DFT results

1. C2H6Cl5SeTa in Cmc2_1, no. 36, +2% (001) biaxial strain: rVV10 (remark: doubtful) CBM effective mass 4.65 m₀
2. MoTa4Nb in C2/m, no. 12: MACE-MPA-0 (machine-learned potential) average volume per atom 17.7 Å^3/atom